First-principles data

When Sn2NF4Cl (Pmmm) is calculated with PBEsol, the calculated energy band gap is 0.00 eV.